amorphous InGaZnO$_{4}$ with a low mass density of 5.24 g cm⁻³, O atom (of a hydroxyl; neighbours Ga at 1.93 Å (which has 3 O), In at 2.09 Å (5 O), In at 2.62 Å (6 O); H at 1.012 Å; 1.01 Å from the defect) at interstitial H (charge -1; as a hydroxyl; nearest metals Ga at 2.5 Å, In at 2.6 Å, In at 2.8 Å, In at 2.8 Å and In at 3.1 Å) by LAK on r²SCAN geometries (remark: such values missed their lab check; a learned potential made the glass; metals trap two of the electrons, and in HSE06 such forms are almost never as stable as charge +1) -> quadrupole coupling C_Q of ¹⁷O 5.01 MHz, field-gradient asymmetry η 0.78